one Ir atom replacing one Si atom 2.5 Å under the Si-terminated (112) face of WSi2 in its tetragonal form | r²SCAN+rVV10 on rescaled rev-vdW-DF2 geometries (remark: the same calculation in rev-vdW-DF2 missed its lab check on pure metals) | E_sub (Ir replacing Si, solid Ir and Si as references): 1.71 eV | energy change on moving the impurity to this site from an equivalent site 4.4 Å below the surface: -0.84 eV
Zr_Rh in Rh(100) (site depth 3.7 Å) | BEEF-vdW on rescaled rev-vdW-DF2 geometries (remark: the same calculation in rev-vdW-DF2 missed its lab check on pure metals) | E_sub (Zr replacing Rh, solid Zr and Rh as references): -2.08 eV
Mo in place of one Ti atom 3.8 Å below the Si/Ti-terminated Ti5Si3(0001) surface | BEEF-vdW on rescaled rev-vdW-DF2 geometries (remark: the same calculation in rev-vdW-DF2 missed its lab check on pure metals) | E_sub (Mo replacing Ti, solid Mo and Ti as references): 0.18 eV
Nb in place of one Si atom 0.3 Å below the Si-terminated C49-TiSi2(021) surface, axes a < c < b | rev-vdW-DF2 (remark: this method missed its lab check on pure metals; the real surface would probably be partly covered by its own adatoms) | E_sub (Nb replacing Si, solid Nb and Si as references): 1.53 eV | energy change on moving the impurity to this site from an equivalent site 5.1 Å below the surface: -0.61 eV
Hf_Nb in a-Ni60Nb40, mean across local environments, one per site | RPBE on r²SCAN geometries (remark: not checked against measurements; a learned potential made the glass; only 2 sites gave a value) | substitution energy with bulk Hf and bulk Nb as reference states: -0.51 eV
Zr in place of one Si atom 3.3 Å below the Ni/Si-terminated NiSi(010) surface, axes b < a < c | rev-vdW-DF2 (remark: this method missed its lab check on pure metals; metastable, as a structure with a displaced host atom lies lower) | E_sub (Zr replacing Si, solid Zr and Si as references): 0.48 eV | energy change on moving the impurity to this site from an equivalent site 5.0 Å below the surface: -0.45 eV
H in place of one Ni atom 5.2 Å below the ferromagnetic Ni(100) surface, H sits at the side of the vacancy, whose formation is included | r²SCAN+rVV10 on rescaled rev-vdW-DF2 geometries (remark: the same calculation in rev-vdW-DF2 missed its lab check on pure metals) | substitutional formation energy of H on the Ni site relative to ½ H2(g) and ferromagnetic bulk Ni: 1.40 eV
single Zr_Si defect in the first atomic layer of Co/Si-terminated CoSi2(110) | rev-vdW-DF2 (remark: this method missed its lab check on pure metals) | E_sub (Zr replacing Si, solid Zr and Si as references): -0.24 eV | energy change on moving the impurity to this site from an equivalent site 3.8 Å below the surface: -0.64 eV
In in place of one Ru atom 0.3 Å below the Ru(10-11) surface | BEEF-vdW on rescaled rev-vdW-DF2 geometries (remark: the same calculation in rev-vdW-DF2 missed its lab check on pure metals) | formation energy of substitutional In at the Ru site relative to InH3(g) − 3/2 H2(g) and Ru(s): -3.04 eV | energy change on moving the impurity to this site from an equivalent site 4.4 Å below the surface: -2.06 eV
Pd in place of one Ta atom 3.3 Å below the N-terminated ε-TaN(10-11) surface | RPBE on rescaled rev-vdW-DF2 geometries (remark: the same calculation in rev-vdW-DF2 missed its lab check on pure metals) | E_sub (Pd replacing Ta, solid Pd and Ta as references): 3.45 eV
(111) face of platinum with one iridium atom incorporated substitutionally in its first atomic layer | RPBE on rescaled rev-vdW-DF2 geometries (remark: the same calculation in rev-vdW-DF2 missed its lab check on pure metals) | E_sub (Ir replacing Pt, solid Ir and Pt as references): 0.64 eV | energy change on moving the impurity to this site from an equivalent site 4.6 Å below the surface: 0.43 eV
K_Ta in a-Ta50C25N25, mean across local environments, one per site | RPBE on r²SCAN geometries (remark: not checked against measurements; a learned potential made the glass) | substitution energy with bulk K and bulk Ta as reference states: 4.77 eV